Simulation summary

With PBEsol on HSE06 geometries, we obtain for O on N's site next to Y on Al's site in wurtzite AlN (P63mc) (charge 0, spin 1/2, about C1 symmetry) (remark: this charge is never the stable one) a summed spin population Σρ(Al) of 0.43 electrons, a summed spin population Σρ(N) of 0.30 electrons, a summed spin population Σρ(O) of 0.07 electrons and a summed spin population Σρ(Y) of 0.19 electrons.

Calculations on Hf_Al–V_O in α-aluminium oxide (Q = -1, S = 1, ~C1) with HSE06 (remark: the ground state is unsure) yield a summed spin population Σρ(Al) of 0.52 electrons, a summed spin population Σρ(Hf) of 0.97 electrons and a summed spin population Σρ(O) of 0.51 electrons.